Simulation summary

bare Ru(0001) versus amorphous SiO2 with 4.1 OH per nm², initial uptake of bis(cyclopentadienyl)ruthenium after the inhibitor trimethoxy(propyl)silane (100 Pa; a layer with a one-molecule gap in each cell wherever it stays), precursor at 10 Pa by transition-state theory on optB88-vdW//r2SCAN+rVV10 (no better than guessing on published processes) (remark: r2SCAN+rVV10 missed its lab check on sticking probabilities; first steps on ideal surfaces, not a film's selectivity; one patch of a glass that a learned potential made; the limits are for a further step that takes 1 s or no time; the slab has a lower form; this approach missed its lab check on selectivity; uptake on Ru(0001) is rough) → lower bound on log10(r_uptake on Ru(0001) / r_uptake on SiO2) at 150 °C 13.0, upper limit of log10(R_Ru(0001)/R_SiO2) for uptake at 150 °C 14.4
GaN(10-10), with one OH on each top Ga and one H on each top N, etch step *Ga + *OH + HF(g) + HF(g) → *Ga-F + HF(g) + H2O(g) (HF turning OH into H2O, with a second HF as the proton's relay), 0.99 nm² cell by transition-state theory on r2SCAN+rVV10 (remark: not checked against measurements; a higher saddle may lie on the way; the products lie above the transition state; the saddle covers only a later part of the step) → decadic logarithm of the rate coefficient in s⁻¹ for passage over the barrier from the path's initial configuration at 25 °C 10.2, decadic logarithm of the rate coefficient in s⁻¹ for passage over the barrier from the path's initial configuration at 250 °C 11.0, decadic logarithm of the rate coefficient in s⁻¹ for passage over the barrier from the path's initial configuration at 600 °C 11.4
+2 charged peroxide defect (self-trapped holes) in amorphous InGaZnO4 with a low density of 4.75 g cm⁻³, on atoms within a few Å of an O site at the top of the valence band, originally bonded to Zn at 1.92 Å, Zn at 1.94 Å, In at 2.12 Å by HSE06 (relaxed in HSE06) (remark: a learned potential made the glass; not checked against measurements, and a related check on crystals missed; one site in one model; includes a lasting rearrangement of the glass) → effective U of the defect -0.44 eV
MoO2Br2* dissociation to MoOBr2* + O* on NH/Mo(110) with 7.1 NH species/nm², 1.12 nm² cell by harmonic transition-state theory on RPBE//rev-vdW-DF2 (remark: the layer has a lower arrangement that the search missed; the layer rearranges into a higher form than its reference, and a lower one may exist; the search may have missed a lower arrangement of the layer; may be too fast, as any rise to the separated fragments isn't counted) → log10 of the reactive sticking coefficient at 300 °C, neglecting site blocking by the layer 0.0